The (010) surface of Pd4Au3 (Immm) (5.9 Å film) was studied in HSE06 hybrid DFT (remark: doubtful: it includes the strain energy of another functional's geometry), where its surface energy equals 1.35 J/m2.
The (11-20) surface plane of rhombohedral MgCdSeTe (#160) (film 6.6 angstroms in thickness) was studied in r2SCAN meta-GGA, where its calculated band gap equals 2.41 eV.
Ru_Pb in orthorhombic lead oxide (PbO2) (#62) (1-in-8 replacement) was studied in DFT (PBEsol), where its substitution energy equals -0.57 eV.
The (001) surface plane of monoclinic calcium scandium copper selenide (CaScCuSe3) (#11) (film 16.9 angstroms in thickness) was studied in r2SCAN+D3(BJ), where its calculated band gap equals 0.61 eV.
NbMoSe4 (Pmma) was studied in GFN1-xTB (tight binding), where its density of states within about 0.4 eV of the Fermi level equals 0.627 states/eV per atom.
The (001) surface of Li3Ba2NbN4 (C2/c) (19.1 Å film) was studied in HISS+SOC, where its calculated smallest direct gap equals 2.691 eV.
Within HISS, the (11-20) surface of LiBa2CuP2 (P-6m2) (8.6 Å film) is found to have a calculated band gap of 1.65 eV.
Within PBEsol+DMFT, Mn_Ni in Ni2SiO4 spinel (1-in-8 replacement) is found to have a largest lasting moment of a d shell in the paramagnet of 4.802 μB and a largest instantaneous moment of a d shell of 4.821 μB.
Within DFT (PBEsol), I_Te (6-fold site) in triclinic KHTe (#1) (1-in-12 replacement) is found to have a lattice constant a of 5.521 Å, a lattice constant b of 5.524 Å, a lattice constant c of 6.299 Å and a change in volume per atom of -0.907 %.
Within r2SCAN meta-GGA, AgZn2GaTe4 (Pm) is found to have a shear modulus (Hill average) of 18.29 GPa, a Young's modulus (Hill average) of 48.28 GPa, a highest zone-centre vibration of the computed cell of 219.0 cm⁻¹, a Poisson's ratio (Hill average) of 0.320, a longitudinal speed of sound in a polycrystal of 3.479 km/s and a transverse speed of sound in a polycrystal of 1.791 km/s.
The (110) surface of LaGaSe2 (Cmcm) (8.2 Å film) was studied in HSE06 hybrid DFT (remark: doubtful), where its electron affinity equals 3.86 eV.
Within vdW-DF-cx, V_Ti⁰ in monoclinic intermetallic Ti4RhBi2 (#15) (28-atom supercell) (remark: doubtful: the average over energy may be far from the value at the Fermi level itself, and can even change the other way) is found to have a density of states within about 0.4 eV of the Fermi level of 1.073 states/eV per atom.
A sheet of GaTeSiAs (P3m1) (1 layer) was studied in rev-vdW-DF2 (remark: doubtful), where its electron affinity equals 4.49 eV.
The (010) surface plane of monoclinic intermetallic CaMn2Bi2 (#11) (film 8.1 angstroms in thickness) was studied in HSE06 hybrid DFT (remark: not the ground state; doubtful: it includes the strain energy of another functional's geometry), where its surface energy equals 0.65 J/m2.
Within r2SCAN meta-GGA, the (11-20) surface plane of rhombohedral yttrium carbide (Y3C) (#166) (film 5.3 angstroms in thickness) is found to have a work function of 2.97 eV.
The (110) surface plane of cubic intermetallic HfAgCuIn (#216) (film 13.8 angstroms in thickness) was studied in DFT-LDA (remark: doubtful: the cells may differ in a second way, such as a distortion that only some of them made, so their differences needn't come from the stated change), where its density of states within about 0.2 eV of the Fermi level equals 0.448 states/eV per atom.